Computed values

* AgCu<sub>2</sub>PS<sub>4</sub> (space group Pmn2<sub>1</sub>): r²SCAN elastic stiffness constant C<sub>44</sub> 23.6 GPa, elastic stiffness constant C<sub>55</sub> 28.5 GPa, elastic stiffness constant C<sub>66</sub> 23.2 GPa
* Y3Fe6CoNi2 (space group R-3m): r²SCAN main component V<sub>zz</sub> of the EFG tensor at Fe -5.98 ×10²¹ V/m², quadrupole asymmetry parameter for iron 0.24, main component V<sub>zz</sub> of the EFG tensor at Co -3.38 ×10²¹ V/m², quadrupole asymmetry parameter for cobalt 0.00, Co quadrupolar coupling magnitude 34.4 MHz, maximum cobalt nuclear quadrupole resonance (NQR) frequency 7.36 MHz
* TlBrF<sub>2</sub> (space group C2/m): r2SCAN+rVV10 CB effective mass m<sub>n</sub>* within the layers 0.38 m₀, m*<sub>DOS</sub> (electrons) 0.41 m₀, electron effective density of states (Nc) at 300 K 6.6e+18 cm^-3, energy separation to the next conduction band 1.63 eV, m<sub>h</sub>* 1.9 m₀, intralayer hole effective mass 2.2 m₀
* CuInHfS<sub>3</sub> (space group P2<sub>1</sub>/m): r²SCAN 3p-projected electron count per S site in the occupied bands 4.7, centre of gravity of the occupied S 3p states with respect to the top of the valence band -3.57 eV
* Zr<sub>3</sub>Ir<sub>2</sub>CuZnGa<sub>2</sub> (space group Amm2): r²SCAN R at λ = 450 nm 52 %, R at λ = 550 nm 52 %, R at λ = 633 nm 56 %, R at λ = 650 nm 57 %
* YFe<sub>2</sub>In (space group Pmma): r²SCAN 4d-projected electron count per Y site in the occupied bands 2.2, band center ε_4d − E<sub>F</sub> of occupied Y states -2.15 eV, 3d-projected electron count per Fe site in the occupied bands 6.7, band center ε_3d − E<sub>F</sub> of occupied Fe states -2.35 eV, 5s-projected electron count per In site in the occupied bands 1.2, band center ε_5s − E<sub>F</sub> of occupied In states -6.05 eV
* NiCr<sub>2</sub>Te<sub>4</sub> (space group Fd-3m): r²SCAN 5p-projected electron count per Te site in the occupied bands 4.4, band center ε_5p − E<sub>F</sub> of occupied Te states -2.90 eV
* SrY<sub>3</sub>Fe<sub>4</sub>O<sub>12</sub> (space group Pm): r2SCAN+U minimum Fe–O interatomic distance 1.95 Å, minimum Y–O interatomic distance 2.26 Å, minimum Sr–O interatomic distance 2.42 Å